DFT results

Q: What does r2SCAN+rVV10 give for a wurtzite AlN(0001) thin-film capacitor with its top and bottom Pt(111) electrodes shorted together (8 cation planes thick, fcc Pt strained to fit the film, abrupt single-domain model, with 2/3 N added for each outermost cation at its top interface, polarized toward the top interface, planes counted from the interface that the polarization points away from) (remark: not checked against measurements; an electrode reconstructed)?
A: The density of states at the Fermi level in cation plane 1 is 0.0065 per eV per cation, the density of states at the Fermi level in cation plane 2 is 0.0011 per eV per cation, the density of states at the Fermi level in cation plane 3 is 0.00013 per eV per cation, the density of states at the Fermi level in cation plane 4 is 1.7e-05 per eV per cation, the density of states at the Fermi level in cation plane 5 is 1.4e-05 per eV per cation and the density of states at the Fermi level in cation plane 6 is 0.00013 per eV per cation.

Task: estimate the r2SCAN+rVV10 result for the TiN/Al0.67Sc0.33N/TiN stack in short circuit ((0001)-oriented wurtzite film, Ti-terminated (111) electrodes) (8 cation planes thick, ordered alloy with zigzag chains of the rarer cation, rock-salt TiN strained to fit the film, single domain, with In in place of all the outermost cations at its top interface, polarized toward the top interface, planes counted from the interface that the polarization points away from) (remark: not checked against measurements; the electrode is strained by up to 5.6%; an interface reacted).
Answer: density of states at the Fermi level in cation plane 1 0.064 per eV per cation, density of states at the Fermi level in cation plane 2 0.0082 per eV per cation, density of states at the Fermi level in cation plane 3 0.00095 per eV per cation, density of states at the Fermi level in cation plane 4 0.00018 per eV per cation, density of states at the Fermi level in cation plane 5 0.00056 per eV per cation and density of states at the Fermi level in cation plane 6 0.0037 per eV per cation

Task: estimate the r2SCAN+rVV10 result for a tetragonal PbTiO3(001) thin film (space group P4mm) with platinum (001) top and bottom electrodes shorted together (17 cation layers with PbO termination, fcc Pt coherently strained to the film in-plane, ideal abrupt interfaces, single domain, full Ba substitution of the outermost cation plane at the top interface, polarization pointing to the top interface, plane 1 at the bottom interface) (remark: not checked against measurements).
Answer: density of states at the Fermi level in cation plane 1 0.11 per eV per cation, density of states at the Fermi level in cation plane 2 0.038 per eV per cation, density of states at the Fermi level in cation plane 3 0.0047 per eV per cation, density of states at the Fermi level in cation plane 4 0.0021 per eV per cation, density of states at the Fermi level in cation plane 5 0.00012 per eV per cation and density of states at the Fermi level in cation plane 6 0.00011 per eV per cation

Q: What does r2SCAN+rVV10 give for a ferroelectric o-phase (Pca21) Hf0.5Zr0.5O2 (001) layer between two grounded Ag (110) contacts (thickness: 8 cation planes, alloy: ordered, electrodes: fcc Ag strained to the film, model: abrupt single-domain, P reference: cubic fluorite, plane numbering: along P) (remark: not checked against measurements; the electrode is strained by up to 6.8%; an electrode reconstructed)?
A: The density of states at the Fermi level in cation plane 1 is 0.0026 per eV per cation, the density of states at the Fermi level in cation plane 2 is 0.00018 per eV per cation, the density of states at the Fermi level in cation plane 3 is 1.5e-05 per eV per cation, the density of states at the Fermi level in cation plane 4 is 2e-06 per eV per cation, the density of states at the Fermi level in cation plane 5 is 1.2e-05 per eV per cation and the density of states at the Fermi level in cation plane 6 is 0.00017 per eV per cation.

Task: estimate the r2SCAN+rVV10 result for a wurtzite Al0.86Sc0.14N(0001) thin-film capacitor with its top and bottom Ta(111) electrodes shorted together (8 cation planes thick, ordered alloy with zigzag chains of the rarer cation, bcc Ta strained to fit the film, abrupt single-domain model, planes counted from the interface that the polarization points away from) (remark: not checked against measurements; an electrode reconstructed).
Answer: density of states at the Fermi level in cation plane 1 0.013 per eV per cation, density of states at the Fermi level in cation plane 2 0.0013 per eV per cation, density of states at the Fermi level in cation plane 3 0.00015 per eV per cation, density of states at the Fermi level in cation plane 4 3.4e-05 per eV per cation, density of states at the Fermi level in cation plane 5 0.00014 per eV per cation and density of states at the Fermi level in cation plane 6 0.00074 per eV per cation

Q: What does r2SCAN+rVV10 give for a ferroelectric o-phase (Pca21) Hf0.5Zr0.5O2 (001) layer between two grounded Mo (110) contacts (8 cation planes thick, ordered alloy, bcc Mo strained to fit the film, abrupt single-domain model, polarization counted from cubic fluorite, with Zr in place of all the outermost cations at its top interface, polarized away from the top interface, planes counted from the interface that the polarization points away from) (remark: not checked against measurements)?
A: The density of states at the Fermi level in cation plane 1 is 0.076 per eV per cation, the density of states at the Fermi level in cation plane 2 is 0.0057 per eV per cation, the density of states at the Fermi level in cation plane 3 is 0.00025 per eV per cation, the density of states at the Fermi level in cation plane 4 is 2.2e-05 per eV per cation, the density of states at the Fermi level in cation plane 5 is 4.6e-05 per eV per cation and the density of states at the Fermi level in cation plane 6 is 0.00058 per eV per cation.

Q: What does r2SCAN+rVV10 give for a RuAl(110)/FE-Hf0.5Zr0.5O2(001) (Pca2_1)/RuAl(110) junction at zero bias (short circuit) (8 cation planes thick, ordered alloy, CsCl-type RuAl strained to fit the film, abrupt single-domain model, polarization counted from cubic fluorite, with 1/2 F added for each outermost cation at its top interface, polarized away from the top interface, planes counted from the interface that the polarization points away from) (remark: not checked against measurements)?
A: The density of states at the Fermi level in cation plane 1 is 0.033 per eV per cation, the density of states at the Fermi level in cation plane 2 is 0.0021 per eV per cation, the density of states at the Fermi level in cation plane 3 is 0.00012 per eV per cation, the density of states at the Fermi level in cation plane 4 is 1.1e-05 per eV per cation, the density of states at the Fermi level in cation plane 5 is 3.2e-05 per eV per cation and the density of states at the Fermi level in cation plane 6 is 0.00038 per eV per cation.

Task: estimate the r2SCAN+rVV10 result for the IrAl/Al0.67Sc0.33N/IrAl stack in short circuit ((0001)-oriented wurtzite film, Ir-terminated (001) electrodes) (8 cation planes thick, ordered alloy with zigzag chains of the rarer cation, CsCl-type IrAl strained to fit the film, abrupt single-domain model, polarized from bottom to top, with one N moved from the film's outermost layer into the electrode at the top interface, one per 83 Å², neutral cell, planes counted from the interface that the polarization points away from) (remark: not checked against measurements; the electrode is strained by up to 5.7%).
Answer: density of states at the Fermi level in cation plane 1 0.023 per eV per cation, density of states at the Fermi level in cation plane 2 0.0025 per eV per cation, density of states at the Fermi level in cation plane 3 0.00030 per eV per cation, density of states at the Fermi level in cation plane 4 7.1e-05 per eV per cation, density of states at the Fermi level in cation plane 5 0.00016 per eV per cation and density of states at the Fermi level in cation plane 6 0.0014 per eV per cation

Task: estimate the r2SCAN+rVV10 result for a tetragonal PbTiO3(001) thin film (space group P4mm) with chromium (001) top and bottom electrodes shorted together (16 cation planes thick, ending in TiO2 below and PbO above, bcc Cr strained to fit the film, abrupt single-domain model, polarized away from the top interface, planes counted from the interface that the polarization points away from) (remark: not checked against measurements).
Answer: density of states at the Fermi level in cation plane 1 0.098 per eV per cation, density of states at the Fermi level in cation plane 2 0.43 per eV per cation, density of states at the Fermi level in cation plane 3 0.012 per eV per cation, density of states at the Fermi level in cation plane 4 0.32 per eV per cation, density of states at the Fermi level in cation plane 5 0.0037 per eV per cation and density of states at the Fermi level in cation plane 6 0.24 per eV per cation

Task: estimate the r2SCAN+rVV10 result for a shorted capacitor of polar (Pca21) ZrO2 (111) between Ru(0001) electrodes (6 cation planes thick, hcp Ru strained to fit the film, abrupt single-domain model, polarization counted from cubic fluorite, with 1/2 O added for each outermost cation at its top interface, polarized away from the top interface, planes counted from the interface that the polarization points away from) (remark: not checked against measurements).
Answer: density of states at the Fermi level in cation plane 1 0.017 per eV per cation, density of states at the Fermi level in cation plane 2 0.00086 per eV per cation, density of states at the Fermi level in cation plane 3 6.8e-05 per eV per cation, density of states at the Fermi level in cation plane 4 0.00026 per eV per cation, density of states at the Fermi level in cation plane 5 0.0050 per eV per cation and density of states at the Fermi level in cation plane 6 0.10 per eV per cation

Task: estimate the r2SCAN+rVV10 result for FE Hf0.5Zr0.5O2(001) (Pca2_1) between Si-terminated CoSi2(001) plates with no voltage across them (8 cation planes thick, ordered alloy, fluorite-type CoSi2 strained to fit the film, abrupt single-domain model, polarization counted from cubic fluorite, with 1/2 N added for each outermost cation at its top interface, polarized away from the top interface, planes counted from the interface that the polarization points away from) (remark: not checked against measurements; the electrode is strained by up to 5.1%).
Answer: density of states at the Fermi level in cation plane 1 0.023 per eV per cation, density of states at the Fermi level in cation plane 2 0.0019 per eV per cation, density of states at the Fermi level in cation plane 3 0.00011 per eV per cation, density of states at the Fermi level in cation plane 4 1.6e-05 per eV per cation, density of states at the Fermi level in cation plane 5 4e-05 per eV per cation and density of states at the Fermi level in cation plane 6 0.00055 per eV per cation

Task: estimate the r2SCAN+rVV10 result for a wurtzite AlN(0001) thin-film capacitor with its top and bottom Ag(001) electrodes shorted together (tFE = 8 cation layers, Ag (fcc) strained to the FE, abrupt interfaces, single domain, P pointing toward higher layer numbers) (remark: not checked against measurements; the electrode is strained by up to 7.0%; an electrode reconstructed).
Answer: density of states at the Fermi level in cation plane 1 0.0030 per eV per cation, density of states at the Fermi level in cation plane 2 0.0012 per eV per cation, density of states at the Fermi level in cation plane 3 9.2e-05 per eV per cation, density of states at the Fermi level in cation plane 4 1e-05 per eV per cation, density of states at the Fermi level in cation plane 5 6.6e-05 per eV per cation and density of states at the Fermi level in cation plane 6 0.00026 per eV per cation

Q: What does r2SCAN+rVV10 give for a wurtzite Al0.67Sc0.33N(0001) thin-film capacitor with its top and bottom Pt(111) electrodes shorted together (8 cation planes thick, ordered alloy with zigzag chains of the rarer cation, fcc Pt strained to fit the film, abrupt single-domain model, with Al in place of the metal of the electrode's first plane at its top interface, polarized away from the top interface, planes counted from the interface that the polarization points away from) (remark: not checked against measurements; an electrode reconstructed)?
A: The density of states at the Fermi level in cation plane 1 is 0.0064 per eV per cation, the density of states at the Fermi level in cation plane 2 is 0.0024 per eV per cation, the density of states at the Fermi level in cation plane 3 is 0.00023 per eV per cation, the density of states at the Fermi level in cation plane 4 is 9e-05 per eV per cation, the density of states at the Fermi level in cation plane 5 is 0.00043 per eV per cation and the density of states at the Fermi level in cation plane 6 is 0.00087 per eV per cation.

Task: estimate the r2SCAN+rVV10 result for a ferroelectric o-phase (Pca21) Hf0.5Zr0.5O2 (001) layer between two grounded W (110) contacts (N = 8 cation planes, ordered solid solution, bcc W coherently strained to the film, abrupt single-domain slab, polarization measured from cubic Fm-3m fluorite, P along bottom→top, one O atom inserted between cation planes 5 and 6 from the bottom, one O per 79 Å² in-plane, neutral cell, planes indexed from the interface the polarization points away from) (remark: not checked against measurements).
Answer: density of states at the Fermi level in cation plane 1 0.097 per eV per cation, density of states at the Fermi level in cation plane 2 0.0046 per eV per cation, density of states at the Fermi level in cation plane 3 0.00023 per eV per cation, density of states at the Fermi level in cation plane 4 1.8e-05 per eV per cation, density of states at the Fermi level in cation plane 5 5.2e-05 per eV per cation and density of states at the Fermi level in cation plane 6 0.00066 per eV per cation

Q: What does r2SCAN+rVV10 give for a shorted capacitor of polar (Pca21) Hf0.5Zr0.5O2 (001) on Ti-ended TiN(111) and under RuAl(110) (8 cation planes thick, ordered alloy, rock-salt TiN and CsCl-type RuAl strained to fit the film, abrupt single-domain model, polarization counted from cubic fluorite, polarized away from the top interface, planes counted from the interface that the polarization points away from) (remark: not checked against measurements; the film became distorted at an interface)?
A: The density of states at the Fermi level in cation plane 1 is 0.073 per eV per cation, the density of states at the Fermi level in cation plane 2 is 0.0044 per eV per cation, the density of states at the Fermi level in cation plane 3 is 0.00039 per eV per cation, the density of states at the Fermi level in cation plane 4 is 7.6e-05 per eV per cation, the density of states at the Fermi level in cation plane 5 is 0.00050 per eV per cation and the density of states at the Fermi level in cation plane 6 is 0.0080 per eV per cation.